DFT results

Task: estimate the PBE+D3(BJ) result for arsenic at the selenium position (As$_{Se}$) (site 1 of 3) in Hf$_2$SnSe$_6$ (P$\bar{3}$m1) (1-in-24 replacement) (remark: doubtful).
Answer: total spin moment per cell 0.329 Bohr magnetons and max. atomic spin moment m$_s$ 0.046 Bohr magnetons

Task: estimate the MACE-MPA-0 (machine-learned potential) result for In$_3$GaSe$_3$S$_3$ (P1).
Answer: Voigt–Reuss–Hill shear modulus 14.59 GPa, isotropic Young's modulus in the Voigt–Reuss–Hill (VRH) scheme 40.58 GPa and highest Γ-point phonon frequency of the simulation cell 293.6 cm^-1

Q: What does PET-OMat-S (machine-learned potential) give for Li$_2$Sb$_2$SeS$_3$ (P1) (remark: doubtful: the cell and its end members may not have kept one structure)?
A: The excess enthalpy over a mechanical mixture of C2/c LiSbS$_2$ and C2/c LiSbSe$_2$ is 1.076 meV per atom.

Task: estimate the PBEsol result for HfSi$_2$O$_6$ (C2).
Answer: heat of formation -3.03 eV per atom